* HfZrTi2W8 (P3m1), neutral titanium monovacancy (next to 3 Ti, 12 W and 1 Zr), 36-atom cell, from the pure elements: SevenNet-0 (machine-learned potential) energy of formation 4.5 eV
* Ba2SnO4 (I4/mmm), (001)-oriented surface, 20.2 Å film: WC computed direct band gap 2.429 eV